Computed values

1. ordered Mg0.5Hg0.5SnAs2 (I-4), Li dopant on a Hg site (LiHg): r2SCAN+rVV10 with HSE06 band edges trap level E_t − E_v (0/1−) 0.01 eV, trap depth E_c − E_t (0/1−) 0.44 eV